DFT results

LAK gives rock-salt ScSb in Fm-3m (r2SCAN structure) (remark: without dispersion, so weakly bound layers or chains may lie too far apart) a product ρλ of resistivity and mean free path (constant mean free path) of 47.3 ×10⁻¹⁶ Ω m².
hybrid DFT (HSE06) gives Pd5HgAs in P4/mmm (r2SCAN structure) a product ρλ of resistivity and mean free path (constant mean free path, along a) of 14.8 ×10⁻¹⁶ Ω m², a product ρλ of resistivity and mean free path (constant mean free path, along c) of 13.5 ×10⁻¹⁶ Ω m² and a product ρλ of resistivity and mean free path (constant mean free path, from the conductivity's mean over directions) of 14.3 ×10⁻¹⁶ Ω m².
LAK predicts that In9Pt13 in #12 (r2SCAN structure, axes b < c < a) has a product ρλ of resistivity and mean free path (constant mean free path, from the conductivity's mean over directions) of 22.0 ×10⁻¹⁶ Ω m².
hybrid DFT (HSE06) gives orthorhombic PdSn (r2SCAN structure, axes b < a < c) a product ρλ of resistivity and mean free path (constant mean free path, along a) of 15.2 ×10⁻¹⁶ Ω m², a product ρλ of resistivity and mean free path (constant mean free path, along b) of 15.1 ×10⁻¹⁶ Ω m², a product ρλ of resistivity and mean free path (constant mean free path, along c) of 20.4 ×10⁻¹⁶ Ω m² and a product ρλ of resistivity and mean free path (constant mean free path, from the conductivity's mean over directions) of 16.6 ×10⁻¹⁶ Ω m².
r²SCAN+SOC predicts that Y2Au2Sn in P42/mnm (r2SCAN structure) has a product ρλ of resistivity and mean free path (constant mean free path, along a) of 44.2 ×10⁻¹⁶ Ω m², a product ρλ of resistivity and mean free path (constant mean free path, along c) of 18.4 ×10⁻¹⁶ Ω m² and a product ρλ of resistivity and mean free path (constant mean free path, from the conductivity's mean over directions) of 30.2 ×10⁻¹⁶ Ω m².
r²SCAN+SOC gives Mo2RuB2 in Pnnm (r2SCAN structure, axes c < a < b) a product ρλ of resistivity and mean free path (constant mean free path, along a) of 22.4 ×10⁻¹⁶ Ω m², a product ρλ of resistivity and mean free path (constant mean free path, along b) of 12.8 ×10⁻¹⁶ Ω m², a product ρλ of resistivity and mean free path (constant mean free path, along c) of 9.00 ×10⁻¹⁶ Ω m² and a product ρλ of resistivity and mean free path (constant mean free path, from the conductivity's mean over directions) of 12.8 ×10⁻¹⁶ Ω m².
LAK predicts that Ni3P in I-4 (r2SCAN structure) has a product ρλ of resistivity and mean free path (constant mean free path, along a) of 23.7 ×10⁻¹⁶ Ω m², a product ρλ of resistivity and mean free path (constant mean free path, along c) of 10.1 ×10⁻¹⁶ Ω m² and a product ρλ of resistivity and mean free path (constant mean free path, from the conductivity's mean over directions) of 16.4 ×10⁻¹⁶ Ω m².
r²SCAN+SOC gives AlLu3Ni8 in #194 (r2SCAN structure) a product ρλ of resistivity and mean free path (constant mean free path, along a) of 25.1 ×10⁻¹⁶ Ω m², a product ρλ of resistivity and mean free path (constant mean free path, along c) of 13.6 ×10⁻¹⁶ Ω m² and a product ρλ of resistivity and mean free path (constant mean free path, from the conductivity's mean over directions) of 19.6 ×10⁻¹⁶ Ω m².